Simulation summary

## olivine-type LiScGeO4
DFT (r2SCAN) results
ΔE_hull: 5 meV per atom
cohesive energy per atom: 5.67 eV/atom
mass per unit volume: 3.95 g/cm3

## BaAu2 (space group P6/mmm, hexagonal), conduction-band electrons
r2SCAN with spin–orbit coupling results
remark: The undoped crystal's own electrons and holes change the coefficient by 10 μV/K or more up to 10²¹ per cm³ at 300 K, up to 10²¹ at 600 K and up to 10²¹ at 900 K, and the second set's often at heavier doping and lower temperature too. Those values hang on the overlap, and on giving electrons and holes the same relaxation time. r2SCAN can close a real gap. HSE06 gives these bands no gap
(PF/τ)_max (300 K): 1.7 ×10¹⁰ W/(m K² s)
(PF/τ)_max (600 K): 5.5 ×10¹⁰ W/(m K² s)
(PF/τ)_max (900 K): 10 ×10¹⁰ W/(m K² s)